First-principles data

PBEsol gives the band of the skeletal bend at N bonded to two C, Hf and Si (mixed with the skeletal bend at Si bonded to two C, N and O; one mode per cell) at the reacting site after the step O-H* + SiMe2(NMe2)2 → O-SiMe2(NMe2)* + HNMe2 on hydroxylated monoclinic HfO2(-111), with 2.3 terminal OH and 2.3 bridging OH per nm² (1.3 nm² cell) (remark: not checked against measurements; the product may have lower forms) a surface-normal component of the infrared intensity per cell of 2.0 km/mol.
PBEsol on HSE06 geometries predicts that a vacancy on the Zn sublattice (V_Zn) in ZnGaInO4 (P2/m) (Ga and Zn ordered in rows, charge -1, spin 1/2, about Cs symmetry, nucleus: Zn with 4 O at 1.96 to 2.02 Å, 4.39 Å from the atom with the most spin) (remark: this charge is never the stable one; the isotropic part lacks core polarization) has a ⁶⁷Zn isotropic hyperfine interaction A_iso of -3.82 MHz and a ⁶⁷Zn anisotropic hyperfine constant b (A∥ = a + 2b) of 0.95 MHz.
r2SCAN+rVV10 gives the etch step (*O)3Sn(OH) + HF(g) + H2O(g) → (*O)3SnF + H2O(g) + H2O(g) (HF replacing OH, with H2O as the proton's relay; Sn in place of the reacting Si atom) on low-cristobalite SiO2(101) carrying 4.9 single silanol (≡Si–OH) sites per nm² (computational cell spanning 1.63 nm² in the surface plane) (remark: a lower adsorbed state, with the proton already passed, may exist) a ZPE contribution to E_coads of both molecules before reaction of 0.19 eV.
In the lab, Ru (hcp, P63/mmc) shows a work function of 4.71 eV (298 K). r2SCAN+rVV10 on rescaled PBEsol geometries gives the (01-16) surface plane of Ru (P6_3/mmc) (unreconstructed (0001) vicinal) (remark: not checked against measurements) a WF of 4.7 eV.